First-principles data

At the r2SCAN level, copper on the magnesium site in MgIn$_{2}$GeN$_{4}$ [I$\bar{4}$2m, #121] (1/5 substitution) shows an a of 4.843 angstrom, a lattice parameter c of 9.228 angstrom, a mean distance between the dopant and its 4 nearest neighbours of 2.078 angstrom and a relative change in volume per atom of -0.532 %.

At the r2SCAN level, V$_{5}$Cr$_{3}$ [P4/mmm, #123] shows an a of 2.913 angstrom, a lattice parameter c of 11.73 angstrom, a theoretical density of 6.855 g/cc, an average nearest-neighbor distance ⟨d$_{NN}$⟩ of 2.494 angstrom and a minimum interatomic distance of 2.482 angstrom.